When an isolated pair of neutral Li and C atoms (lowest electronic state found, relative to the separate atoms) is calculated with scalar-relativistic r2SCAN (remark: not checked against measurements), the interaction energy (0.05 Å apart) is 3906.3 eV, the interaction energy (0.07 Å apart) is 2527.4 eV, the interaction energy (0.1 Å apart) is 1549.3 eV, the interaction energy (0.125 Å apart) is 1120.4 eV, the interaction energy (0.15 Å apart) is 847.4 eV and the interaction energy (0.2 Å apart) is 523.2 eV.
When a pair of neutral Zr and Rh atoms in vacuum (most stable electronic state found, E = 0 for the dissociated atoms) is calculated with scalar-relativistic ωB97M-V (remark: not checked against measurements), the interaction energy (1.3 Å apart) is 36.54 eV, the interaction energy (1.4 Å apart) is 19.73 eV, the interaction energy (1.5 Å apart) is 9.390 eV, the interaction energy (1.6 Å apart) is 3.164 eV, the interaction energy (1.8 Å apart) is -2.521 eV and the interaction energy (2 Å apart) is -4.130 eV.
When an isolated pair of neutral Sb and Hf atoms (lowest electronic state found, relative to the separate atoms) is calculated with scalar-relativistic CCSD(T) (remark: not checked against measurements; lacks spin-orbit coupling, which matters here), the interaction energy (1.1 Å apart) is 184.7 eV, the interaction energy (1.2 Å apart) is 122.1 eV, the interaction energy (1.3 Å apart) is 81.15 eV, the interaction energy (1.4 Å apart) is 54.03 eV, the interaction energy (1.5 Å apart) is 35.86 eV and the interaction energy (1.6 Å apart) is 23.78 eV.
When a pair of neutral F and Tl atoms in vacuum (most stable electronic state found, E = 0 for the dissociated atoms) is calculated with scalar-relativistic LDA (remark: not checked against measurements; lacks spin-orbit coupling, which matters here), the interaction energy (0.9 Å apart) is 133.8 eV, the interaction energy (1 Å apart) is 83.31 eV, the interaction energy (1.1 Å apart) is 50.94 eV, the interaction energy (1.2 Å apart) is 29.40 eV, the interaction energy (1.3 Å apart) is 15.51 eV and the interaction energy (1.4 Å apart) is 6.717 eV.
We ran scalar-relativistic CCSD(T) on a pair of neutral Be and Cu atoms in vacuum (most stable electronic state found, E = 0 for the dissociated atoms) (remark: not checked against measurements) and found that its interaction energy (0.1 Å apart) is 8266.1 eV, its interaction energy (0.125 Å apart) is 5764.4 eV, its interaction energy (0.15 Å apart) is 4200.4 eV, its interaction energy (0.2 Å apart) is 2401.8 eV, its interaction energy (0.25 Å apart) is 1471.3 eV and its interaction energy (0.3 Å apart) is 956.1 eV.
We ran scalar-relativistic r2SCAN on a pair of neutral Sc and Y atoms in vacuum (most stable electronic state found, E = 0 for the dissociated atoms) (remark: not checked against measurements) and found that its interaction energy (1.2 Å apart) is 55.34 eV, its interaction energy (1.3 Å apart) is 36.44 eV, its interaction energy (1.4 Å apart) is 23.85 eV, its interaction energy (1.5 Å apart) is 15.36 eV, its interaction energy (1.6 Å apart) is 9.685 eV and its interaction energy (1.8 Å apart) is 3.350 eV.
We ran scalar-relativistic LDA on an isolated pair of neutral Cr and Zr atoms (lowest electronic state found, relative to the separate atoms) (remark: not checked against measurements) and found that its interaction energy (2 Å apart) is -3.865 eV.
When a single gas-phase pair of neutral H atoms (most stable electronic state found, E = 0 for the dissociated atoms) is calculated with scalar-relativistic ωB97M-V (remark: not checked against measurements), the interaction energy (0.25 Å apart) is 15.33 eV, the interaction energy (0.3 Å apart) is 8.102 eV, the interaction energy (0.35 Å apart) is 3.510 eV, the interaction energy (0.4 Å apart) is 0.505 eV, the interaction energy (0.45 Å apart) is -1.487 eV and the interaction energy (0.5 Å apart) is -2.808 eV.
We ran scalar-relativistic Hartree-Fock on a pair of neutral Ti and Ni atoms in vacuum (most stable electronic state found, E = 0 for the dissociated atoms) (remark: not checked against measurements) and found that its interaction energy (0.2 Å apart) is 11335.7 eV, its interaction energy (0.25 Å apart) is 6892.2 eV, its interaction energy (0.3 Å apart) is 4417.2 eV, its interaction energy (0.35 Å apart) is 2986.5 eV, its interaction energy (0.4 Å apart) is 2115.1 eV and its interaction energy (0.45 Å apart) is 1540.9 eV.
We ran scalar-relativistic CCSD(T) on a pair of neutral Na and Ca atoms in vacuum (most stable electronic state found, E = 0 for the dissociated atoms) (remark: not checked against measurements) and found that its interaction energy (0.9 Å apart) is 88.55 eV, its interaction energy (1 Å apart) is 63.22 eV, its interaction energy (1.1 Å apart) is 44.87 eV, its interaction energy (1.2 Å apart) is 31.50 eV, its interaction energy (1.3 Å apart) is 22.09 eV and its interaction energy (1.4 Å apart) is 15.69 eV.
When a pair of neutral W and Re atoms in vacuum (most stable electronic state found, E = 0 for the dissociated atoms) is calculated with scalar-relativistic LDA (remark: not checked against measurements; lacks spin-orbit coupling, which matters here), the interaction energy (1.1 Å apart) is 155.8 eV, the interaction energy (1.2 Å apart) is 90.42 eV, the interaction energy (1.3 Å apart) is 50.56 eV, the interaction energy (1.4 Å apart) is 26.16 eV, the interaction energy (1.5 Å apart) is 11.36 eV and the interaction energy (1.6 Å apart) is 2.554 eV.
We ran scalar-relativistic Hartree-Fock on a pair of neutral Pd and Tl atoms in vacuum (most stable electronic state found, E = 0 for the dissociated atoms) (remark: not checked against measurements) and found that its interaction energy (0.9 Å apart) is 488.5 eV and its interaction energy (1 Å apart) is 311.2 eV.
We ran scalar-relativistic MP2 on an isolated pair of neutral Ar and Se atoms (lowest electronic state found, relative to the separate atoms) (remark: not checked against measurements) and found that its interaction energy (0.4 Å apart) is 2214.8 eV, its interaction energy (0.45 Å apart) is 1631.7 eV, its interaction energy (0.5 Å apart) is 1186.8 eV, its interaction energy (0.6 Å apart) is 656.5 eV, its interaction energy (0.7 Å apart) is 398.8 eV and its interaction energy (0.8 Å apart) is 258.9 eV.
We ran scalar-relativistic MP2 on a pair of neutral He and Cu atoms in vacuum (most stable electronic state found, E = 0 for the dissociated atoms) (remark: not checked against measurements) and found that its interaction energy (2 Å apart) is 0.356 eV, its interaction energy (2.2 Å apart) is 0.236 eV, its interaction energy (2.4 Å apart) is 0.149 eV, its interaction energy (2.6 Å apart) is 0.091 eV and its interaction energy (2.8 Å apart) is 0.052 eV.
When a pair of neutral N and Ru atoms in vacuum (most stable electronic state found, E = 0 for the dissociated atoms) is calculated with scalar-relativistic Hartree-Fock (remark: not checked against measurements), the interaction energy (1 Å apart) is 31.06 eV, the interaction energy (1.1 Å apart) is 16.41 eV, the interaction energy (1.2 Å apart) is 8.372 eV, the interaction energy (1.3 Å apart) is 4.171 eV and the interaction energy (1.4 Å apart) is 2.300 eV.
When a pair of neutral Mg and Sn atoms in vacuum (most stable electronic state found, E = 0 for the dissociated atoms) is calculated with scalar-relativistic LDA (remark: not checked against measurements), the interaction energy (1.1 Å apart) is 65.96 eV, the interaction energy (1.2 Å apart) is 43.71 eV, the interaction energy (1.3 Å apart) is 29.74 eV, the interaction energy (1.4 Å apart) is 20.52 eV, the interaction energy (1.5 Å apart) is 14.24 eV and the interaction energy (1.6 Å apart) is 9.805 eV.
We ran scalar-relativistic LDA on an isolated pair of neutral Y and Re atoms (lowest electronic state found, relative to the separate atoms) (remark: not checked against measurements) and found that its interaction energy (0.35 Å apart) is 9848.7 eV, its interaction energy (0.4 Å apart) is 6763.8 eV, its interaction energy (0.45 Å apart) is 4751.5 eV, its interaction energy (0.5 Å apart) is 3359.1 eV, its interaction energy (0.6 Å apart) is 1766.9 eV and its interaction energy (0.7 Å apart) is 1006.5 eV.
When a pair of neutral Ti and Mo atoms in vacuum (most stable electronic state found, E = 0 for the dissociated atoms) is calculated with scalar-relativistic Hartree-Fock (remark: not checked against measurements), the interaction energy (0.6 Å apart) is 903.4 eV, the interaction energy (0.7 Å apart) is 532.5 eV, the interaction energy (0.8 Å apart) is 307.8 eV, the interaction energy (0.9 Å apart) is 182.2 eV, the interaction energy (1 Å apart) is 110.7 eV and the interaction energy (1.1 Å apart) is 68.94 eV.
When a pair of neutral Be and Lu atoms in vacuum (most stable electronic state found, E = 0 for the dissociated atoms) is calculated with scalar-relativistic ωB97M-V (remark: not checked against measurements), the interaction energy (0.45 Å apart) is 627.0 eV, the interaction energy (0.5 Å apart) is 457.0 eV, the interaction energy (0.6 Å apart) is 258.5 eV, the interaction energy (0.7 Å apart) is 156.2 eV, the interaction energy (0.8 Å apart) is 97.42 eV and the interaction energy (0.9 Å apart) is 61.52 eV.
We ran scalar-relativistic Hartree-Fock on a pair of neutral Ni and Ru atoms in vacuum (most stable electronic state found, E = 0 for the dissociated atoms) (remark: not checked against measurements) and found that its interaction energy (1.3 Å apart) is 31.11 eV, its interaction energy (1.4 Å apart) is 21.57 eV, its interaction energy (1.5 Å apart) is 15.15 eV, its interaction energy (1.6 Å apart) is 10.51 eV, its interaction energy (1.8 Å apart) is 5.109 eV and its interaction energy (2 Å apart) is 2.427 eV.
When a pair of neutral Ne and Cd atoms in vacuum (most stable electronic state found, E = 0 for the dissociated atoms) is calculated with scalar-relativistic Hartree-Fock (remark: not checked against measurements), the interaction energy (0.2 Å apart) is 8871.8 eV, the interaction energy (0.25 Å apart) is 5457.7 eV, the interaction energy (0.3 Å apart) is 3578.5 eV, the interaction energy (0.35 Å apart) is 2484.6 eV, the interaction energy (0.4 Å apart) is 1792.0 eV and the interaction energy (0.45 Å apart) is 1304.7 eV.
We ran scalar-relativistic r2SCAN on a pair of neutral Ni and Re atoms in vacuum (most stable electronic state found, E = 0 for the dissociated atoms) (remark: not checked against measurements; lacks spin-orbit coupling, which matters here) and found that its interaction energy (1.6 Å apart) is 4.123 eV, its interaction energy (1.8 Å apart) is -0.601 eV and its interaction energy (2 Å apart) is -2.113 eV.
When a pair of neutral W and Hg atoms in vacuum (most stable electronic state found, E = 0 for the dissociated atoms) is calculated with scalar-relativistic Hartree-Fock (remark: not checked against measurements; lacks spin-orbit coupling, which matters here), the interaction energy (1.2 Å apart) is 136.5 eV, the interaction energy (1.3 Å apart) is 90.84 eV, the interaction energy (1.4 Å apart) is 61.91 eV, the interaction energy (1.5 Å apart) is 42.54 eV, the interaction energy (1.6 Å apart) is 29.54 eV and the interaction energy (1.8 Å apart) is 14.46 eV.
We ran scalar-relativistic MP2 on a pair of neutral F and V atoms in vacuum (most stable electronic state found, E = 0 for the dissociated atoms) (remark: not checked against measurements) and found that its interaction energy (0.45 Å apart) is 649.3 eV, its interaction energy (0.5 Å apart) is 466.1 eV, its interaction energy (0.6 Å apart) is 243.4 eV, its interaction energy (0.7 Å apart) is 133.4 eV, its interaction energy (0.8 Å apart) is 77.02 eV and its interaction energy (0.9 Å apart) is 45.76 eV.